## B6As2P [Fddd]
hybrid DFT (HSE06) results
calculated band gap: 2.03 eV

## CaAlSi [Pnma]
DFT (r2SCAN) results
second-highest principal plasma energy divided by the highest: 0.71
integrated solar absorptance A_sol of an optically flat surface: 47 %
daylight transmittance at a film thickness of 10 nm: 27 %
Q_LSP (−ε′/ε″) at 532 nm: 0.00
optical reflectance for 532 nm light: 45 %
reflectivity difference ΔR between polarisations at λ = 532 nm: 21 points